DFT results

Compound  Symmetry  Case  Method  Remark  Result
V4AuC2S  P-6m2  -  WC  -  N(E) within ~0.4 eV of E_F 0.661 states/eV per atom
MgSc2Al9  P4/mmm  -  DFT-LDA  -  N(E) within ~0.4 eV of E_F 0.387 states/eV per atom
La2NiAgZn  P2_1/m  (010) surface plane, 9.0 Å thick film  r²SCAN  -  average nearest-neighbor distance 2.637 Å; z_max − z_min of the slab's atomic positions 6.761 Å; shortest interatomic distance d_min 2.420 Å
YNi2Zn3  P6/mmm  neutral Y monovacancy (V_Y), 36-atom supercell, referenced to the pure elements  GGA-PBEsol  -  formation energy 4.2 eV
Au2BrI  Cmme  Co substituting for Au (6-fold site), 1 in 16  DFT-LDA  -  M_tot per cell 2.001 μ_B; max. atomic spin moment m_s 1.817 μ_B
Co2Si3  P-3m1  (0001) surface plane, 4.6 Å thick film  DFT-LDA  doubtful: it includes the strain energy of another functional's geometry  surface energy σ 1.8 J m-2
ZrNbZn6  P4/mmm  neutral Zr monovacancy (V_Zr), 32-atom supercell, referenced to the pure elements  vdW-DF  doubtful: it includes the strain energy of another functional's geometry  formation energy 2.4 eV
Sn2NiF6  P-3  (10-10) surface plane, 5.1 Å thick film  HSE03  -  max. atomic spin moment m_s 1.790 μ_B
ScPtIn2  Cmcm  (001) surface plane, 7.6 Å thick film  GGA-PBEsol  -  theoretical band-gap energy 0.0 eV
CaAg2Ga2  P4/nmm  (100) surface plane, 8.6 Å thick film  GAM  -  work function Φ 3.7 eV
AgZn2AlO4  I-42m  substitutional Cl impurity at the O site (Cl_O), 1/20 substitution  r²SCAN  doubtful  substitution energy 2.4 eV
sinoite (Si2N2O)  -  substitutional Ru impurity at the Si site (Ru_Si), 6.25% Ru-doped  r²SCAN  -  theoretical HOMO-LUMO energy gap ΔE_HL 1.486 eV